{"formula": "Cr3B4(100) surface", "sg": "Immm", "case": "5.8 Å film", "xc": "DFT-PBE", "remark": "doubtful", "mean nearest-neighbour (NN) spacing [Å]": 1.897, "slab thickness between the outermost nuclei [Å]": 4.619, "shortest interatomic distance [Å]": 1.716}
{"formula": "fluorite-type nickel disilicide(111) surface", "case": "6.3 Å film", "xc": "DFT-PBE", "mean nearest-neighbour (NN) spacing [Å]": 2.329, "slab thickness between the outermost nuclei [Å]": 4.439, "shortest interatomic distance [Å]": 2.328}
{"formula": "CrTiCN", "sg": "P4/mmm", "case": "(110) surface, 4.2 Å film", "xc": "DFT (LDA)", "remark": "doubtful", "mean nearest-neighbour (NN) spacing [Å]": 1.951, "slab thickness between the outermost nuclei [Å]": 2.106, "shortest interatomic distance [Å]": 1.870}
{"formula": "HfTiGa2As2", "sg": "C2", "case": "(100) surface, 6.7 Å film", "xc": "DFT-PBEsol", "mean nearest-neighbour (NN) spacing [Å]": 2.642, "slab thickness between the outermost nuclei [Å]": 4.995, "shortest interatomic distance [Å]": 2.576}
{"formula": "Sr4MgZnN4(100) surface", "sg": "Cmmm", "case": "10.8 Å film", "xc": "DFT-r2SCAN", "mean nearest-neighbour (NN) spacing [Å]": 2.165, "slab thickness between the outermost nuclei [Å]": 8.608, "shortest interatomic distance [Å]": 1.842}
{"formula": "FeNiTe2(11-20) surface", "sg": "P-3m1", "case": "7.8 Å film", "xc": "DFT-PBEsol", "remark": "doubtful", "mean nearest-neighbour (NN) spacing [Å]": 2.478, "slab thickness between the outermost nuclei [Å]": 7.796, "shortest interatomic distance [Å]": 2.467}
{"formula": "CaZnBiF", "sg": "P4/nmm", "case": "(100) surface, 4.2 Å film", "xc": "DFT-r2SCAN", "mean nearest-neighbour (NN) spacing [Å]": 2.416, "slab thickness between the outermost nuclei [Å]": 3.630, "shortest interatomic distance [Å]": 2.224}
{"formula": "D019 MoCo3(0001) surface", "sg": "P63/mmc", "case": "4.1 Å film", "xc": "DFT-PBE", "mean nearest-neighbour (NN) spacing [Å]": 2.403, "slab thickness between the outermost nuclei [Å]": 1.979, "shortest interatomic distance [Å]": 2.403}
{"formula": "ordered Mg0.5Zn0.5O", "case": "slab cut parallel to the (001) plane, about 11 Å thick, with Mn for the outermost Zn", "xc": "DFT-PBEsol", "mean nearest-neighbour (NN) spacing [Å]": 2.104, "separation of the outermost nuclei along the surface normal [Å]": 8.690, "nearest-neighbour distance from a substitution site to the rest of the slab [Å]": 2.118}
{"formula": "CaSiGe(11-20) surface", "sg": "R3m", "case": "5.8 Å film", "xc": "DFT-r2SCAN", "mean nearest-neighbour (NN) spacing [Å]": 2.613, "slab thickness between the outermost nuclei [Å]": 4.393, "shortest interatomic distance [Å]": 2.417}
{"formula": "Cd2Hg2S3Se(11-20) surface", "sg": "P3m1", "case": "6.4 Å film", "xc": "DFT-PBE", "mean nearest-neighbour (NN) spacing [Å]": 2.507, "slab thickness between the outermost nuclei [Å]": 4.708, "shortest interatomic distance [Å]": 2.436}
{"formula": "skippenite (Bi2Se2Te)", "sg": "R-3m", "case": "sheet, 1 layer", "xc": "r2SCAN+D3(BJ)", "mean nearest-neighbour (NN) spacing [Å]": 2.939, "separation of the outermost nuclei along the surface normal [Å]": 7.282, "lattice parameter along the a axis [Å]": 4.218}
{"formula": "Sn2GeSeTe2", "sg": "P3m1", "case": "(11-20) surface, 6.4 Å film", "xc": "DFT-PBEsol", "mean nearest-neighbour (NN) spacing [Å]": 2.712, "slab thickness between the outermost nuclei [Å]": 4.323, "shortest interatomic distance [Å]": 2.560}
{"formula": "ZnSe (zinc(II) selenide)", "case": "(110) facet, 8.0 Å film", "xc": "DFT-PBEsol", "mean nearest-neighbour (NN) spacing [Å]": 2.394, "slab thickness between the outermost nuclei [Å]": 6.362, "shortest interatomic distance [Å]": 2.384}
{"formula": "ordered Zr0.2Ti0.8N(001) surface", "sg": "I4/m", "case": "8.7 Å film", "xc": "DFT-PBE", "mean nearest-neighbour (NN) spacing [Å]": 2.050, "slab thickness between the outermost nuclei [Å]": 6.627, "shortest interatomic distance [Å]": 1.979}
{"formula": "Y2ScInN4(100) surface", "sg": "I-4m2", "case": "9.6 Å film", "xc": "DFT-PBE", "mean nearest-neighbour (NN) spacing [Å]": 2.272, "slab thickness between the outermost nuclei [Å]": 7.326, "shortest interatomic distance [Å]": 2.149}
{"formula": "Mo (molybdenum)", "case": "(110) facet, 6.7 Å film", "xc": "DFT-PBE", "mean nearest-neighbour (NN) spacing [Å]": 2.670, "slab thickness between the outermost nuclei [Å]": 4.304, "shortest interatomic distance [Å]": 2.670}
{"formula": "Co (cobalt)", "case": "slab cut parallel to the (111) plane, about 10 Å thick", "xc": "DFT-PBE", "remark": "doubtful: a missing or small moment may come from starting with too little spin, or none", "mean nearest-neighbour (NN) spacing [Å]": 2.411, "separation of the outermost nuclei along the surface normal [Å]": 7.876}
{"formula": "Ni3Sn2Sb2", "sg": "C2/m", "case": "(001) surface, 5.1 Å film", "xc": "DFT-PBEsol", "mean nearest-neighbour (NN) spacing [Å]": 2.520, "slab thickness between the outermost nuclei [Å]": 3.021, "shortest interatomic distance [Å]": 2.495}
{"formula": "BaAg2TiSe4", "sg": "I222", "case": "(001) surface, 12.6 Å film", "xc": "DFT-PBEsol", "mean nearest-neighbour (NN) spacing [Å]": 2.550, "slab thickness between the outermost nuclei [Å]": 11.26, "shortest interatomic distance [Å]": 2.394}
{"formula": "rock-salt niobium(IV) carbide(110) surface", "sg": "Fm-3m", "case": "9.4 Å film", "xc": "DFT-PBEsol", "mean nearest-neighbour (NN) spacing [Å]": 2.158, "slab thickness between the outermost nuclei [Å]": 7.863, "shortest interatomic distance [Å]": 2.080}
{"formula": "AlCl3 (aluminum trichloride)", "sg": "C2/m", "case": "2D slab, 3 layers", "xc": "PBE+D3(BJ)", "mean nearest-neighbour (NN) spacing [Å]": 2.330, "separation of the outermost nuclei along the surface normal [Å]": 14.42, "average spacing between adjacent layers [Å]": 5.877}
{"formula": "ordered W0.5Mo0.5N(100) surface", "sg": "Imm2", "case": "7.2 Å film", "xc": "DFT-PBE", "mean nearest-neighbour (NN) spacing [Å]": 2.124, "slab thickness between the outermost nuclei [Å]": 5.608, "shortest interatomic distance [Å]": 2.067}
{"formula": "NiO8ICl", "sg": "R3", "case": "2D slab, 1 layer", "xc": "r2SCAN+rVV10", "mean nearest-neighbour (NN) spacing [Å]": 1.644, "separation of the outermost nuclei along the surface normal [Å]": 6.745, "lattice parameter along the a axis [Å]": 4.894}
{"formula": "La2FeO2S2(010) surface", "sg": "C2/m", "case": "7.8 Å film", "xc": "DFT-PBEsol", "mean nearest-neighbour (NN) spacing [Å]": 2.194, "slab thickness between the outermost nuclei [Å]": 5.725, "shortest interatomic distance [Å]": 1.915}
{"formula": "ordered HgS0.5Se0.5(11-20) surface", "sg": "P3m1", "case": "6.4 Å film", "xc": "DFT-PBEsol", "mean nearest-neighbour (NN) spacing [Å]": 2.521, "slab thickness between the outermost nuclei [Å]": 4.668, "shortest interatomic distance [Å]": 2.450}
{"formula": "rhombohedral antimony(11-20) surface", "case": "6.5 Å film", "xc": "DFT-PBEsol", "mean nearest-neighbour (NN) spacing [Å]": 2.791, "slab thickness between the outermost nuclei [Å]": 4.080, "shortest interatomic distance [Å]": 2.694}
{"formula": "CaCo2As2(101) surface", "sg": "I4/mmm", "case": "11.0 Å film", "xc": "DFT-PBEsol", "mean nearest-neighbour (NN) spacing [Å]": 2.388, "slab thickness between the outermost nuclei [Å]": 10.20, "shortest interatomic distance [Å]": 2.197}
{"formula": "Ba2Li2CS(11-20) surface", "sg": "P-6m2", "case": "8.3 Å film", "xc": "DFT-r2SCAN", "mean nearest-neighbour (NN) spacing [Å]": 2.404, "slab thickness between the outermost nuclei [Å]": 9.188, "shortest interatomic distance [Å]": 1.928}
{"formula": "C14 Laves phase YRe2(10-10) surface", "case": "4.7 Å film", "xc": "DFT-PBE", "mean nearest-neighbour (NN) spacing [Å]": 2.640, "slab thickness between the outermost nuclei [Å]": 3.357, "shortest interatomic distance [Å]": 2.332}
{"formula": "NiAl2", "case": "(001) film, about 12 Å thick ({001} on the underlying tetragonal axes), with Ge for the outermost Al", "xc": "DFT-PBE", "mean nearest-neighbour (NN) spacing [Å]": 2.562, "separation of the outermost nuclei along the surface normal [Å]": 11.00, "nearest-neighbour distance from a substitution site to the rest of the slab [Å]": 2.667}
{"formula": "trigonal tellurium(0001) surface", "case": "4.0 Å film", "xc": "DFT-PBEsol", "mean nearest-neighbour (NN) spacing [Å]": 2.590, "slab thickness between the outermost nuclei [Å]": 1.570, "shortest interatomic distance [Å]": 2.590}